Simulation summary

Ru(chd)(CO)3/(CH3)2NNH2 thermal ALD process for Ru on Ru(0001), doses: 10 Pa for 2 s then 100 Pa for 10 s, with 5 s purges, chd: 1,3-cyclohexadiene by a mean-field microkinetic model on RPBE//rev-vdW-DF2 (worse than guessing on published processes) (remark: this model missed its lab check; the model has no sink for the precursor's carbon, so any that stays limits growth; unlimited, CVD-like growth from an endless supply of gas) → net number of Ru atoms deposited per unit area per cycle at 300 °C 2900 atoms/nm²